First-principles data

Task: estimate the r2SCAN on PBEsol geometries result for interstitial N at the 1/2⟨111⟩ 71° mixed dislocation in Ta in Im-3m (Burgers vector 1/2⟨111⟩, line along ⟨111⟩, glide plane (110), one defect per 8.5 Å of line) (remark: this method missed its lab check).
Answer: defect–dislocation binding energy, positive for attraction 0.28 eV

Task: estimate the r2SCAN-D4//ωB97X-D3(BJ) result for the gas-phase dissociative ionization e⁻ + InMe2(iPr-amd) → InMe(iPr-amd)⁺ + CH3 + 2 e⁻ (iPr-amd: N,N'-diisopropylacetamidinato) (remark: not checked against measurements).
Answer: thermochemical threshold at 0 K 7.88 eV

Q: What does hybrid DFT (HSE06) give for a defect pair of a carbon-on-silicon substitution and a vacancy on the oxygen sublattice in alpha-quartz SiO₂ in P3₂21, no. 154 (total magnetic moment 0 μB for q = +2 and 1 μB for q = +1, metastable configuration at q = +2) (remark: one charge is never the lowest (negative U); the carrier changes its orbital on the way; one vibration describes it poorly; such barriers missed their lab check, and real ones can be far lower)?
A: The classical barrier for hole capture at charge state +1 (configuration-coordinate diagram) is 0.11 eV and the hole capture barrier from Marcus theory (initial charge state +1) is 0.03 eV.

Task: estimate the DFT (r2SCAN) result for CdS in F4̄3m, no. 216 (under [100] uniaxial tensile stress) (remark: past the first instability in r2SCAN).
Answer: volumetric strain at a tensile strain of 40% 9.8 %, volumetric strain at a tensile strain of 42.5% 10.9 %, volumetric strain at a tensile strain of 45% 12.0 %, volumetric strain at a tensile strain of 47.5% 13.1 %, volumetric strain at a tensile strain of 50% 13.9 % and volumetric strain at a tensile strain of 52.5% 13.9 %

Q: What does r2SCAN+rVV10 give for an F atom (bonded to B) of intact adsorbed BF3 on clean (1̄11)-oriented monoclinic HfO₂ surface (coverage = 0.76/nm2)?
A: The internuclear distance of the fluorine-boron bond is 1.34 angstrom and the height along the surface normal, measured from the adsorbate-free slab's topmost heavy atom is 2.2 angstrom.

Q: What does DFT (r2SCAN) give for an O atom (bonded to 1 In and 2 Ga; 2.94 Å from the defect) at an O vacancy holding one H (charge +1; as H on metal; the missing O was bonded to 1 In and 2 Ga; nearest metals Ga at 1.6 Å, Ga at 2.0 Å, In at 2.5 Å, Ga at 3.3 Å and Ga at 3.6 Å) in a-In-Ga-O (cation ratio In:Ga = 1:5) (remark: such values missed their lab check; a learned potential made the glass)?
A: The ¹⁷O quadrupole coupling constant (C_Q) is 5.37 MHz and the quadrupolar asymmetry parameter ηQ is 0.41.

Task: estimate the r2SCAN molecular dynamics result for one impact of a neutral 50 eV Ar atom on dimerized Si(100) (2×1) with a single H chemisorbed on every dimer atom (normal-incidence trajectory, lateral offset 0.35 Å from H (1.4 Å above top) and 0.28 Å from Si (at top), T = 0 K, depths from the top host atom (positive into the slab)) (remark: one trajectory, not a mean).
Answer: E_kin of the projectile at 23.9 fs 16.01 eV, E_kin of the projectile at 34.4 fs 3.17 eV, E_kin of the projectile at 97.6 fs 1.16 eV, E_kin of the projectile at 192.2 fs 1.09 eV, E_kin of the projectile at 242.8 fs 1.47 eV and E_kin of the projectile at 311 fs 1.70 eV

Q: What does r2SCAN on HSE06 geometries give for a defect pair of a fluorine-on-oxygen substitution and a titanium-on-magnesium substitution in rock salt MgO (charge 0, spin 3/2, about Cs symmetry, nucleus: O with 5 Mg at 2.00 to 2.11 Å and 1 Ti at 2.22 Å, 2.22 Å from the atom with the most spin, mean of 2 alike) (remark: in a test radical the isotropic part was over 25% off the all-electron value)?
A: The isotropic hyperfine parameter a for ¹⁷O is -10.5 MHz and the A_dip(¹⁷O) (A∥ = A_iso + 2A_dip) is 1.58 MHz.

Q: What does RPBE//rev-vdW-DF2 give for the reaction Ru(CH₂CHCHCH₂)(CO)₃* + O* → Ru(CO)₃* + CH₂CHCHCH₂O* on Ru(0001) precovered with 10.1 O per nm² (surface cell area 1.59 nm²) (remark: a ligand is bound by another atom than usual; the barrier may be too low, as DFT didn't follow the whole path; a lower path may have been missed; only an estimate, as no saddle converged)?
A: The activation barrier from reactants adsorbed at infinite separation is 1.65 eV.

Q: What does DD-r2SCAN give for a defect pair of a beryllium-on-boron substitution and a sulfur-on-nitrogen substitution in zinc blende BN (ground-state configuration in each charge state) (remark: not checked against measurements)?
A: The defect relaxation volume for q = 0 is 11.2 Å³, the rate of change of formation energy with (001) in-plane biaxial tensile strain at charge 0 is -451 meV/%, the dE_f/dε for uniaxial stress ∥ [110] (ε > 0 in tension, q = 0, min. over orientations) is -243 meV/% and the strain derivative of the defect formation energy for uniaxial stress along [110] (tensile strain positive), charge state 0, maximum over defect orientations is -212 meV/%.

Task: estimate the PW6B95-D3(BJ)//ωB97X-D3(BJ) result for oxygen atom transfer between RuCl₄ and N₂O to give RuOCl₄ and N₂ in the gas phase (remark: the same calculation in ωB97M-V missed its lab check on activation energies; a ground state's spin is unsure; spin-contaminated; a far lower saddle may exist).
Answer: activation enthalpy at 298 K relative to the separated reactants on the singlet surface 160.4 kJ mol⁻¹

Q: What does hybrid DFT (HSE06) give for platinum at an interstitial site in alpha-Al₂O₃ (charge +1, spin 1/2, about C1 symmetry, nucleus: O with 4 Al at 1.91 to 2.03 Å and 1 Pt at 2.31 Å, 2.31 Å from the atom with the most spin)?
A: The spin-up minus spin-down p occupation in the atom's PAW sphere is 0.066 electrons.